Formula, Case, Theory, Remark, ΔE vs. the polar structure [meV per 4-atom cell]
"2D SnTe (monolayer, SnS prototype)", "in a form with the polar displacement turned along the zigzag axis, on the polar form's lattice", r²SCAN, not checked against measurements, 30.26
an SnS-type monolayer of GeSe, "in a form with no polar shift, on the polar form's lattice", r²SCAN+rVV10, "not checked against measurements; the gap closes away from the polar form, so it's sensitive to the k-mesh", 556.00